DFT results

With DFT (r2SCAN), we obtain for tetragonal NiRuIn₂ (space group #123) a formation energy from the elements of -0.09 eV per atom. With DFT (r2SCAN), we obtain for tetragonal LaZrTi (space group #129) a formation energy from the elements of 0.12 eV per atom.